B1 Ga3 P4 in #115, Hg$_{\mathrm{Ga}}$ (site 2 of 2), 1 out of 12 by DFT-PBEsol → substitution energy 1.66 eV
B1 Pt2 Y1 in #153, Al$_{\mathrm{Pt}}$, 1 out of 18 by DFT (LDA) (remark: doubtful: it includes the strain energy of another functional's geometry) → substitution energy 2.16 eV
Co1 Pd1 Zn6 in #123, Fe$_{\mathrm{Pd}}$, 1 out of 4 by DFT-r2SCAN → substitution energy 1.03 eV
Al1 In4 Sb5 in #22, Mg$_{\mathrm{In}}$ (site 2 of 2), 1 out of 12 by BEEF-vdW → substitution energy 0.09 eV
Hg1 Mg1 S2 in #1, Ag$_{\mathrm{Mg}}$ (site 1 of 2), 1 out of 8 by r²SCAN-L (remark: doubtful: it includes the strain energy of another functional's geometry) → substitution energy 3.82 eV
Ag1 S2 in #69, Cd$_{\mathrm{Ag}}$, 1 out of 10 by DFT (LDA) (remark: doubtful: it includes the strain energy of another functional's geometry) → substitution energy -0.02 eV
Hf2 N3 Y1 in #12, C$_{\mathrm{N}}$ (site 1 of 2), 1 out of 15 by BEEF-vdW (remark: doubtful: it includes the strain energy of another functional's geometry) → substitution energy 1.36 eV
CdHgZnS3 in Pmm2, In substituting for Zn (site 2 of 2), 1 in 4 by PET-OMat-S (machine-learned potential) → substitution energy 0.65 eV
Ge1 Hf1 Pd1 in #157, Bi$_{\mathrm{Ge}}$ (next to 6 Hf and 3 Pd), 1 out of 9 by PET-OMAD-S (machine-learned potential) → substitution energy 2.11 eV
Al1 C1 Nb1 Zr1 in #186, In$_{\mathrm{Al}}$, 1 out of 8 by MS1 (remark: doubtful: it includes the strain energy of another functional's geometry) → substitution energy 0.09 eV
Ge3 Mo4 Si5 in #99, Ta$_{\mathrm{Mo}}$ (site 4 of 4), 1 out of 16 by r²SCAN+D3(BJ)-ATM → substitution energy 0.25 eV
Sb1 Sc2 Se1 in #187, Sn$_{\mathrm{Sb}}$, 1 out of 12 by r²SCAN+D3(BJ)-ATM → substitution energy 1.03 eV
Sr3Fe2O7 in I4/mmm, N substituting for O (site 1 of 3), 1 in 28 by optB88-vdW (remark: doubtful: it includes the strain energy of another functional's geometry) → substitution energy 3.91 eV
Ni$_{2}$B (dinickel boride) in #140, Be$_{\mathrm{Ni}}$, 1 out of 16 by DFT-PBEsol → substitution energy -0.19 eV
B1 Sc6 Se5 in #12, P$_{\mathrm{Se}}$ (site 3 of 3), 1 out of 15 by DFT-HSE06 → substitution energy 0.22 eV
Cd4 Pt2 Sr1 in #136, Pd$_{\mathrm{Pt}}$, 1 out of 8 by DFT-HSE06 → substitution energy 0.05 eV
Mo$_{2}$GaC MAX phase, S$_{\mathrm{C}}$, 1 out of 8 by DFT-PBEsol → substitution energy 1.13 eV
2H-YCuO$_{2}$, Ge$_{\mathrm{Cu}}$, 1 out of 8 by vdW-DF (remark: doubtful: it includes the strain energy of another functional's geometry) → substitution energy 1.14 eV
Ga2 La1 Pd1 Rh1 in #119, Si$_{\mathrm{Ga}}$, 1 out of 10 by r²SCAN+SOC (remark: doubtful: it includes the strain energy of another functional's geometry) → substitution energy -0.40 eV
rhombohedral GST-427, Cl$_{\mathrm{Te}}$ (site 4 of 4), 1 out of 28 by DFT (LDA) (remark: doubtful) → substitution energy -0.45 eV
Cu8 Ti1 in #139, Mn$_{\mathrm{Cu}}$ (next to 10 Cu and 2 Ti), 1 out of 24 by MACE-MPA-0 (machine-learned potential) → substitution energy 0.24 eV
Ge2 Si1 in #1, P$_{\mathrm{Ge}}$ (site 2 of 8), 1 out of 16 by DFT-r2SCAN (remark: doubtful) → substitution energy 0.41 eV
Ag2 Ge1 Rb2 S4 in #15, Cd$_{\mathrm{Ag}}$ (site 1 of 2), 1 out of 8 by DFT-r2SCAN → substitution energy 0.82 eV
P3 Pd4 Sr2 Zn1 in #115, Cu$_{\mathrm{Pd}}$ (site 1 of 3), 1 out of 16 by r²SCAN+rVV10 → substitution energy 0.54 eV